At the PBE+U level, DyGdNi₂ (Pm, monoclinic) shows an atomic volume of 20.2 Å³ per atom. At the PBEsol level, YS2 (P42/mnm) shows a ΔHf of -1.32 eV atom⁻¹. According to LDA, Mg₂ZrTiO₆ (R3, rhombohedral) (+2.4% (112̄0) biaxial strain) has a calculated E_gap of 3.31 eV. According to r2SCAN, KMg₄As₃ (R3̄m, rhombohedral) has an atomic volume of 25.0 Å³ per atom. At the PBEsol+DMFT level, TiRhPdGa (F4̄3m, cubic) shows a maximum long-time d-shell magnetic moment in the paramagnetic phase of 0.155 Bohr magnetons, a highest instantaneous on-site magnetic moment of the d electrons of 1.545 Bohr magnetons and a quasiparticle mass enhancement of 1.144. At the LDA level, Sn₄Mg₄Te₃Se₅ (Cmm2, orthorhombic) shows a calculated direct gap Eg,dir of 0.945 eV. According to PBEsol, Ba₃SSe₂ (Immm, orthorhombic) has a hole eff. mass (directional harmonic avg.) of 0.485 m_e. At the r²SCANh level, K₂CdSnI₆ (R3, rhombohedral) (+2% (0001) biaxial strain) shows a calculated E_gap of 2.01 eV. According to r2SCAN, BaMgAu (P6̄2m, hexagonal) (remark: doubtful: the cells may differ in a second way, such as a distortion that only some of them made, so their differences needn't come from the stated change) has an electronic density of states near the Fermi level (within about 0.2 eV) of 0.731 states/eV per atom. At the HISS level, Sr₄In₂Zn₆Sn₃Ge₅ (Fmm2, orthorhombic) (-0.75% (001) biaxial strain) shows a calculated E_gap of 0.00 eV. According to rVV10, Te₄As₃PSe₂ (Cm, monoclinic) (in the Te₄As₃PS₂ lattice) has an average nearest-neighbor distance of 2.737 angstrom and an average distance from the Se site to its 6 nearest neighbors of 2.876 angstrom. According to rVV10, C4F6 (R-3m) (at 1.5 GPa) (remark: doubtful) has a hole eff. mass (directional harmonic avg.) of 7.534 m_e. According to r²SCAN+D3(BJ)-ATM, BaSbTe₂F (P2₁/c, monoclinic) has an electron band mass of 0.35 m_e. At the PBEsol level, D022 TiAl₃ (I4/mmm, tetragonal) shows a lowest optical-branch frequency at the BZ center (negative for an imaginary mode) of 202.9 cm-1. At the PET-OMat-S (machine-learned potential) level, ordered Hg₀.₅Zn₀.₅Se (Ima2, orthorhombic) shows a ΔHf of -0.43 eV atom⁻¹. According to r2SCAN, LiCa₂AgCl₆ (R3, rhombohedral) (+2% (0001) biaxial strain) has an atomic volume of 24.9 Å³ per atom. At the LDA level, PF3 (P63mc) (at 4 GPa) shows an atomic volume of 12.2 Å³ per atom. According to LDA+U, Sr₂ZrHfO₆ (Fm3̄m, cubic) (remark: doubtful) has a hole eff. mass (directional harmonic avg.) of 1.199 m_e. At the WC level, MgTiO3 (Cmcm) (on the lattice of MgSiO3) shows an electron band mass of 0.88 m_e. According to MS-PBEl, MnAl (P4/mmm, tetragonal) has an atomic volume of 13.3 Å³ per atom. At the MACE-MPA-0 (machine-learned potential) level, Ir₂Ni (P3̄m1, trigonal) (+0.75% (112̄0) biaxial strain) shows a strain energy Es of 2.668 meV per atom and a mean in-plane normal stress in the tension-positive convention of 4.174 GPa. At the r²SCAN+D3(BJ) level, C₁₀H₂Cl₂O₂S₂ (C2/c, monoclinic) shows a hole eff. mass (directional harmonic avg.) of 1.709 m_e. At the LDA level, CaMnAu₂ (Fm3̄m, cubic) shows a calculated E_gap of 0.00 eV. According to r2SCAN, HgSnSTe (I4̄m2, tetragonal) (in the PbSnSTe lattice) has an electronic density of states near the Fermi level (within about 0.2 eV) of 0.310 states/eV per atom. According to PBEsol, HfFeRhTl (F4̄3m, cubic) has a bulk modulus of 188 GPa. According to AM05, U₂NiAgSn₂ (P6̄m2, hexagonal) (remark: doubtful: it includes the strain energy of another functional's geometry) has a ΔHf of -0.02 eV atom⁻¹. According to MS-PBEl, epsilon-Cu₃Sn (Pmmn, orthorhombic) has an electronic density of states near the Fermi level (within about 0.2 eV) of 0.264 states/eV per atom. At the r2SCAN level, LaInHgS₃ (Cmcm, orthorhombic) (-0.5% axial strain in the [100] direction) shows an electron band mass of 0.50 m_e. According to r²SCAN+D3(BJ), C₆H₄Br₂O₂S (Pc, monoclinic) (-1% (001) biaxial strain) has a hole eff. mass (directional harmonic avg.) of 4.165 m_e, a strain energy Es of 0.182 meV per atom and a mean in-plane normal stress in the tension-positive convention of -0.208 GPa. According to LDA, Fe₂WCSn (P4/mmm, tetragonal) (remark: doubtful) has an atomic volume of 12.2 Å³ per atom. At the MACE-MPA-0 (machine-learned potential) level, Cu6Fe2ZrS8 (P-4m2) (remark: not the ground state) shows a bulk modulus of 65 GPa. At the HSE06 level, Ti3Se4 (C2/m) (at 6 GPa) (remark: doubtful: a missing or small moment may come from starting with too little spin, or none) shows a magnetic moment per atom of 0.00 μB per atom.